DFT results

- BiEr₂Te [R-3m], in the unit cell of Y₂BiTe: r2SCAN total magnetic moment per atom 1.34 μ_B/atom
- CaAs2S4 [R-3m]: LDA+SOC (remark: doubtful: it includes the strain energy of another functional's geometry) ΔH_f -0.75 eV per atom
- In₂Se [P-3m1]: HSEsol lowest optical phonon frequency at Γ (imaginary shown as negative) 85.59 cm⁻¹
- AuSCl [P-1]: HSE06+D3(BJ) ΔH_f -0.21 eV per atom
- TaK₃SeTe₃ [R3m], [1-100] axis strained uniaxially by +0.8%: r2SCAN strain energy E_s -0.041 meV/atom, uniaxial stress (tension positive) -0.047 GPa
- AlGaNSb [P-4m2]: HSE06 ΔH_f -0.09 eV per atom
- W₄Ta [P-1]: PET-OMAD-S (machine-learned potential) highest Γ-point phonon frequency of the simulation cell 217.3 cm⁻¹
- Al₂Ga₂N₃Sb [Amm2]: r2SCAN average volume per atom 15.9 A^3/atom